formula, symmetry, system, functional, root-mean-square displacement of In along one axis at 0 K by r2SCAN [Å], root-mean-square displacement of In along one axis at 298 K by r2SCAN [Å]
Sc3InN2, P63/mmc, "element: In, at: M", "r2SCAN, harmonic", 0.0396, 0.088